MgSiAsP (Cc), light: lamp, lifetime: 1, gap: HSE06, bands: semilocal | AMSET (on r²SCAN's bands) | electron mobility in the cell 394.8 cm²/(V s) | hole drift mobility in the PV cell 277.7 cm²/(V s)
CaGeTe2 (R-3m), light: 638, lifetime: 1, gap: HSE06, bands: semilocal | AMSET (on r²SCAN's bands) | electron mobility in the cell 61.9 cm²/(V s) | hole drift mobility in the PV cell 21.7 cm²/(V s)
magnesium zinc sulfide Mg2ZnS3 (Cc) | AMSET (on r²SCAN's bands) | electron mobility in the cell 171.0 cm²/(V s) | hole drift mobility in the PV cell 12.4 cm²/(V s)
chalcopyrite cadmium silicon arsenide (I-42d) | AMSET (on r²SCAN's bands) | electron mobility in the cell 306.5 cm²/(V s) | hole drift mobility in the PV cell 372.6 cm²/(V s)
lithium thioindate (LiInS2) (Pna21) | AMSET (on r²SCAN's bands) | electron mobility in the cell 86.1 cm²/(V s) | hole drift mobility in the PV cell 7.9 cm²/(V s)
Nd2S3 (Pnma) | AMSET (on r²SCAN's bands) | electron mobility in the cell 71.9 cm²/(V s) | hole drift mobility in the PV cell 23.9 cm²/(V s)
cesium platinum selenide Cs2Pt3Se4 (Fmmm), light: 520, lifetime: 1, gap: HSE06, bands: semilocal, shift: -0.17 | AMSET (on r²SCAN's bands) (remark: with an input set by hand) | electron mobility in the cell 7.7 cm²/(V s) | hole drift mobility in the PV cell 5.4 cm²/(V s)
Ga4SnSb2Te (I-42m) | AMSET (on r²SCAN's bands) | electron mobility in the cell 27764.7 cm²/(V s) | hole drift mobility in the PV cell 499.8 cm²/(V s)
CdAlAsSe (R3m) | AMSET (on r²SCAN's bands) | electron mobility in the cell 653.1 cm²/(V s) | hole drift mobility in the PV cell 79.9 cm²/(V s)
chalcopyrite BeSnAs2 | AMSET (on r²SCAN's bands) | electron mobility in the cell 408.8 cm²/(V s) | hole drift mobility in the PV cell 378.8 cm²/(V s)
Ga3AlSe4 (P63mc), light: 405, lifetime: 1, gap: G0W0, bands: semilocal | AMSET (on r²SCAN's bands) | electron mobility in the cell 91.2 cm²/(V s) | hole drift mobility in the PV cell 77.4 cm²/(V s)
ordered TeBrCl (P1) | AMSET (on r²SCAN's bands) | electron mobility in the cell 8.0 cm²/(V s) | hole drift mobility in the PV cell 4.3 cm²/(V s)
yttrium aluminum selenide YAlSe3 (Pm), light: 520, lifetime: 1, gap: HSE06, bands: semilocal, shift: -0.23 | AMSET (on r²SCAN's bands) (remark: with an input set by hand) | electron mobility in the cell 16.2 cm²/(V s) | hole drift mobility in the PV cell 5.9 cm²/(V s)
barium copper telluride BaCu2Te2 (Pnma), light: sun, lifetime: 1, gap: G0W0, bands: semilocal | AMSET (on r²SCAN's bands) | electron mobility in the cell 46.2 cm²/(V s) | hole drift mobility in the PV cell 63.7 cm²/(V s)
potassium tetrathiomolybdate (K2MoS4) (Pnma) | AMSET (on r²SCAN's bands) | electron mobility in the cell 6.8 cm²/(V s) | hole drift mobility in the PV cell 3.9 cm²/(V s)
Cs4SiS4 (P42/nmc) | AMSET (on r²SCAN's bands) | electron mobility in the cell 7.9 cm²/(V s) | hole drift mobility in the PV cell 1.2 cm²/(V s)
NaSrAsS4 (Ama2) | AMSET (on r²SCAN's bands) | electron mobility in the cell 15.6 cm²/(V s) | hole drift mobility in the PV cell 5.4 cm²/(V s)
PbBiSe2Br (C2/m) | AMSET (on r²SCAN's bands) | electron mobility in the cell 40.8 cm²/(V s) | hole drift mobility in the PV cell 16.0 cm²/(V s)
In2TeSe (P-6m2) | AMSET (on r²SCAN's bands) | electron mobility in the cell 863.9 cm²/(V s) | hole drift mobility in the PV cell 223.5 cm²/(V s)
Bi3In2Se7I (Pnma) | AMSET (on r²SCAN's bands) | electron mobility in the cell 20.1 cm²/(V s) | hole drift mobility in the PV cell 2.6 cm²/(V s)
bismuth cadmium oxide Bi2CdO5 (Pbca), light: 638, lifetime: 1, gap: G0W0, bands: semilocal | AMSET (on r²SCAN's bands) | electron mobility in the cell 53.4 cm²/(V s) | hole drift mobility in the PV cell 2.1 cm²/(V s)